According to PBE, cubic cesium iodide(110) (16.5 Å film) has a surface energy of 0.10 J/m².
According to PBE, orthorhombic MgZn2SeTe2(010) [Imm2] (6.4 Å film) (remark: doubtful: it includes the strain energy of another functional's geometry) has a surface energy of 0.32 J/m².
According to PET-MAD-S 1.6 (machine-learned potential), the (11-20) surface of In2Ga2PAs3 [R3m] (6.1 Å film) has a surface energy of 0.63 J/m².
At the PBE+D3(BJ) level, rhombohedral SnPbGe2(11-20) [R3m] (6.7 Å film) (remark: doubtful: it includes the strain energy of another functional's geometry) shows a surface energy of 0.66 J/m².